Crystal, Symmetry, Case, Theory, Remark, Result
zircon (ZrSiO₄), -, "Ce atom occupying a Si lattice site, dopant-favourable growth limit, (Δμ_Ce, Δμ_Si) = (-8.97, -7.11) eV with respect to the elements", r2SCAN with HSE06 band edges + a polaron self-interaction correction, not converged with the cell's size; not checked against measurements, formation energy with Fermi level at valence band top (charge +1) 3.15 eV
Al1 Ga3 P4, "P4̄3m, #215", "Cr atom occupying an Al lattice site, alloy with ordered site occupancies, growth conditions best suited to forming the defect, μ_Cr − μ_Cr(elemental) = -0.19 eV, μ_Al − μ_Al(elemental) = -0.53 eV", r2SCAN with HSE06 band edges, not checked against measurements, formation energy with Fermi level at valence band top (charge +1) 0.95 eV; formation energy with Fermi level at valence band top (charge 0) 1.57 eV; formation energy with Fermi level at valence band top (charge -1) 2.94 eV; formation energy with Fermi level at valence band top (charge -2) 4.93 eV; formation energy with Fermi level in mid gap 1.57 eV